Calculated properties

- orthorhombic Na₂Pd₃O₄ (Immm, No. 71): r²SCAN B/G ratio 2.92, longitudinal sound velocity 4.95 km/s, transverse elastic wave velocity vt 2.40 km/s, Debye velocity 2.70 km/s, Debye temp. 349 K, minimum lattice contribution to the thermal conductivity 1.0 W m⁻¹ K⁻¹
- tetragonal HfZr₂Fe₃ (P4/mmm, No. 123): r²SCAN (remark: metallic, and in good metals electrons carry most of the heat) B/G ratio 2.04, longitudinal sound velocity 4.90 km/s, transverse elastic wave velocity vt 2.66 km/s, Debye velocity 2.97 km/s, Debye temp. 352 K, minimum lattice contribution to the thermal conductivity 0.90 W m⁻¹ K⁻¹